monoclinic hafnium oxide, pair made of a H interstitial and a H interstitial (H_i–H_i), N↑ − N↓ equivalent to 1 μB at q = -1 and 0 μB at q = -2, higher-lying local minimum at q = -1 by r²SCAN (remark: one charge is never the lowest (negative U); it has rearranged away from the named sites; the pair isn't bound at some charges; this method missed its lab check) -> ε(-/2-) − Ev 2.11 eV, Ec − ε(-/2-) 2.48 eV
Cu_Mo in free-standing monolayer 2H-MoSe2 by rev-vdW-DF2 (remark: such values missed their lab check) -> ε(-/2-) − Ev 1.73 eV, Ec − ε(-/2-) -0.23 eV, absolute (-1/-2) transition level (vacuum level = 0) -3.81 eV
alpha-alumina [R-3c, rhombohedral], Br-for-O substitution (Br_O), μ_tot(q = +5) = 0 μB, μ_tot(q = +4) = 1 μB by HSE (remark: it has rearranged away from the named sites; one charge is never the lowest (negative U); an unsure charge correction) -> ε(5+/4+) − Ev 1.19 eV, Ec − ε(5+/4+) 6.92 eV
diamond cubic silicon, Cu on a lattice site (Cu_Si), most stable configuration of each charge state by r²SCAN (remark: the spin is unsure) -> ε(+/0) − Ev 0.03 eV, pressure coefficient of the (+1/0) charge transition level with respect to the valence band edge -2 meV/GPa, d[EC − ε(+1/0)]/dP -15 meV/GPa; vs measured: Si (Fd-3m): defect level above the valence band 0.24 eV (for Cu, deep donor)
corundum-type gallium oxide, C interstitial (C_i) by G₀W₀@r²SCAN + r²SCAN relaxation energies (remark: a lower state may be missing; a charge may not be stable; the host's gap may be too narrow; not converged with the cell's size; not checked against measurements) -> ε(-/2-) − Ev 4.80 eV
substitutional S on the Sn site in freestanding 1T-SnS2 monolayer by dielectric-dependent range-separated hybrid r²SCAN (remark: such values missed their lab check) -> ε(0/-) − Ev 2.88 eV, Ec − ε(0/-) 0.71 eV, absolute (0/-1) transition level (vacuum level = 0) -5.15 eV, ε(-/2-) − Ev 3.35 eV, Ec − ε(-/2-) 0.23 eV, absolute (-1/-2) transition level (vacuum level = 0) -4.67 eV
c-indium oxide, O self-interstitial (O_i), μ_tot(q = +1) = 1 μB, μ_tot(q = 0) = 0 μB by HISS (remark: this method missed its lab check) -> ε(+/0) − Ev 1.45 eV, Ec − ε(+/0) 2.10 eV
Cr on Mo's site beside a vacancy of Te in free-standing monolayer 2H-MoTe2 by r²SCAN+rVV10 (remark: such values missed their lab check) -> ε(-/2-) − Ev 1.28 eV, Ec − ε(-/2-) -0.11 eV, absolute (-1/-2) transition level (vacuum level = 0) -3.79 eV
hexagonal gallium nitride, P interstitial (P_i) by r²SCAN with HSE06 band edges (remark: a lower state may be missing; the host's gap may be too narrow) -> ε(+/0) − Ev 1.67 eV, Ec − ε(+/0) 1.55 eV, ε(0/-) − Ev 2.89 eV, Ec − ε(0/-) 0.32 eV
molybdenite (molybdenum disulfide) [P6_3/mmc, hexagonal], C interstitial (C_i) by DD-RSH-CAM (remark: a lower state may be missing; this method missed its lab check) -> ε(0/-) − Ev 0.74 eV, Ec − ε(0/-) 0.72 eV, ε(-/2-) − Ev 1.12 eV, Ec − ε(-/2-) 0.35 eV
4H-SiC [P63mc], Be on Si's site, in its lowest form at each charge by r²SCAN (remark: the spin is unsure; not checked against measurements) -> ε(0/-) − Ev 0.27 eV, pressure coefficient of the (0/-1) charge transition level with respect to the valence band edge 4 meV/GPa, d[EC − ε(0/-1)]/dP -2 meV/GPa; vs measured: SiC (6H, P63mc): defect level above the valence band 320 meV, or 0.32 eV (for Be, 280 to 420 K, acceptor, photoluminescence)
orthorhombic disilicon dinitride oxide [Cmc2_1, orthorhombic], Mg-for-Si substitution (Mg_Si) by DD-RSH-CAM (remark: the host's gap may be too wide) -> ε(0/-) − Ev 2.30 eV, Ec − ε(0/-) 5.81 eV, ε(-/2-) − Ev 2.99 eV, Ec − ε(-/2-) 5.12 eV
monoclinic zirconia [P2_1/c, monoclinic], pair made of a Cl-for-O substitution and a Zr vacancy defect (Cl_O–v_Zr), most stable configuration of each charge state by r²SCAN (remark: its two charges lie on unlike sites or axes; not checked against measurements) -> ε(-/3-) − Ev 1.24 eV, pressure coefficient of the (-1/-3) charge transition level with respect to the valence band edge 28 meV/GPa, d[EC − ε(-1/-3)]/dP -27 meV/GPa
wurtzite zinc oxide [P6_3mc, hexagonal], As-for-Zn substitution (As_Zn), most stable configuration of each charge state by HSE (remark: not checked against measurements) -> ε(3+/+) − Ev 1.73 eV, pressure coefficient of the (+3/+1) charge transition level with respect to the valence band edge -24 meV/GPa, d[EC − ε(+3/+1)]/dP 41 meV/GPa
monoclinic IGZO [P2/m, monoclinic], Zn antisite on the In site (Zn_In), chemically ordered cations, lowest-energy relaxed structure in each charge state by HSEsol (remark: not checked against measurements) -> ε(+/0) − Ev 0.06 eV, pressure coefficient of the (+1/0) charge transition level with respect to the valence band edge -13 meV/GPa, d[EC − ε(+1/0)]/dP 36 meV/GPa
cristobalite-like germanium diselenide [I-42d, tetragonal], P interstitial (P_i) by r²SCAN+rVV10 with HSE06 band edges (remark: a lower state may be missing; a charge may not be stable) -> ε(+/0) − Ev 0.79 eV, Ec − ε(+/0) 1.58 eV, ε(0/-) − Ev 1.03 eV, Ec − ε(0/-) 1.35 eV